DFT results

Crystal, Space group, Case, observed, Functional, Result
MgAl2Te4, "P-42m, tetragonal", in the unit cell of MgGa2Te4, -, DFT-HSE06, calculated Eg (direct) 2.340 eV
magnesium sulphate, "I-4, tetragonal", "+1% uniaxial deformation along [001], cell otherwise fixed", -, DFT-HSE06, calculated Eg (direct) 7.381 eV; E_strained − E_unstrained -0.241 meV atom⁻¹; uniaxial normal stress (compression negative) 0.341 GPa
Cd4SeTe3, P3m1, -, -, evGW@r2SCAN, calculated Eg (direct) 1.387 eV
BeCuAgGeS4, "I-4, tetragonal", -, -, DFT-HSE06, calculated Eg (direct) 1.713 eV; mh* (harmonic average over directions) 0.482 m0
Mg3SSe2, "Immm, orthorhombic", (001)-plane biaxial strain: -2%, -, DFT-HSE06, calculated Eg (direct) 2.739 eV
lithium fluoride, -, (110)-plane biaxial strain: +0.8%, unstrained LiF (Fm-3m): band gap 14.4 eV, DD-r2SCANH, calculated Eg (direct) 15.39 eV
Al2PAs, R-3m, on the lattice of Ga2PAs, -, N12-SX, calculated Eg (direct) 1.310 eV
BaPdO3, "P63/mmc, hexagonal", -, -, DFT-HSE06, calculated Eg (direct) 3.468 eV
BaYCuSe3, "Cmcm, orthorhombic", (001)-plane biaxial strain: -3%, -, DFT-r2SCAN, calculated Eg (direct) 1.365 eV
ordered Hf0.25Zr0.5Ti0.25O2, "P-42m, tetragonal", -, -, evGW@r2SCAN, calculated Eg (direct) 6.194 eV
wurtzite BeTe, P63mc, -, BeTe (F-43m): smallest direct gap 4.2 eV, GW (G0W0 from r2SCAN), calculated Eg (direct) 3.942 eV
wurtzite AlAs, P63mc, +1.2% uniaxial strain along [0001], "unstrained AlAs (F-43m): smallest direct gap 3.02 eV (298 K, at zone centre)", GW (G0W0 from HSE06), calculated Eg (direct) 3.018 eV